Computed values

## Nb6SnSe8 (No. 147), Br at the Se position (Br_Se) (6-fold site), 1/16 substitution
DFT-PBEsol results
substitution energy: 1.20 eV